Computed values

[ωB97X-D3(BJ)] gaseous CrCp(CO)2(NO)⁻, doublet, anion of: dicarbonyl(cyclopentadienyl)(nitrosyl)chromium: shortest distance from the central chromium atom to a ligand carbon atom = 1.810 Å, center-to-ligand d_max(Cr–C) = 2.267 Å, distance between Cr and N = 1.806 Å, angle subtended at Cr by two C atoms = 84 degrees, C–Cr–Cg angle (Cg = Cp ring centroid) = 125 degrees, C–Cr–N angle = 95 degrees